First-principles data

Compound; Symmetry; Case; Theory; Remark; Result
monoclinic intermetallic Cu3Sn4; #12; fixed Au3Sn4 cell; r2SCAN; -; average DOS within approximately ±0.2 eV of the Fermi level 0.466 states/eV per atom
Cd4SeTe3; Pm; -0.5% biaxial strain in the (001) plane; PET-OMAD-S (machine-learned potential); without LO-TO splitting; top zone-centre optical mode 176 1/cm
trigonal ordered CdSe0.375Te0.625; #156; -; DD-RSH-CAM; -; calculated energy band gap 1.4 eV
orthorhombic Bi3Cd2Mg2Li4Sb; #42; -; HSE06; -; calculated energy band gap 0.6 eV